compound, symmetry, system, functional, remark, result
monoclinic BaCaGeS4, No. 11, "uniaxial ε_[100] = -3%, ε_⊥ = 0", PET-OMat-S (machine-learned potential), -, strain energy per atom 4.872 meV atom⁻¹; σ_uniaxial (tensile > 0) -2.041 GPa
monoclinic YbPt5, No. 8, (001)-plane biaxial strain: +2%, GGA-PBEsol, doubtful, strain energy per atom 13.39 meV atom⁻¹